DFT results

With DFT (PBEsol), we obtain for ScCu2O4 (scandium copper oxide) [I41/a] a formation energy from the elements of -1.66 eV per atom.

Calculations on Mg2Al2O5 [Ima2] with DFT (PBEsol) yield an effective mass of electrons of 0.36 mₑ.

With OFR2, we obtain for SrMg3Cu2 intermetallic [P6/mmm] a density of states within about 0.2 eV of the Fermi energy of 0.557 states/eV per atom.

Calculations on Ca2ZnIn3 intermetallic [Cm] with HSE06 hybrid DFT (remark: doubtful: it includes the strain energy of another functional's geometry) yield a formation energy from the elements of -0.43 eV per atom.

Calculations on NiSi (nickel silicide) [P4/nmm] with PBEsol+DMFT yield a highest long-lived on-site d-electron moment in the paramagnetic (PM) phase of 0.029 μB, a maximum equal-time d-shell moment of 0.968 μB and a quasiparticle mass enhancement factor m*/m_b of 1.107.

Calculations on ordered PbSe0.25Te0.75 [P4/mmm] ((110) plane strained biaxially by -3%) with HSE06 hybrid DFT yield a calculated lowest direct bandgap of 0.548 eV, a strain-induced change in total energy of 25.84 meV per atom and an average in-plane stress (tensile positive) of -4.507 GPa.

Calculations on TiTaHfRu3 intermetallic [P3m1] with r2SCAN meta-GGA yield a formation energy from the elements of -0.68 eV per atom.

Calculations on Rh3Sn intermetallic [P63/mmc] with DFT (PBEsol) yield a phonon contribution to the basal-plane electrical resistivity at 300 K of 40.67 micro-ohm cm, a phonon-limited resistivity along the c axis at 300 K of 19.03 micro-ohm cm, a dimensionless electron–phonon coupling λ_el-ph of 0.567 and an electron MFP at 300 K of 4.604 nm.